First-principles data

DFT (LDA) gives Al3 Ga1 Pd4 in Im-3m, cubic (remark: doubtful: it includes the strain energy of another functional's geometry) an energy of mixing from PdAl and PdGa in the Pm-3m structure of 2.665 meV/atom.